Simulation summary

crystal & space group & theory & colour CIELAB (L*) & colour CIELAB (a*) & colour CIELAB (b*) & colour CIELAB (C*) \\
\hline
orthorhombic AlGa$_{2}$IrSc$_{3}$Ge$_{2}$ & Amm2, no. 38 & DFT (r2SCAN) & 75 & 1 & -2 & 2 \\
cubic Pt$_{3}$Rh & Pm$\bar{3}$m, no. 221 & DFT (r2SCAN) & 89 & 0.00 & 2 & 2 \\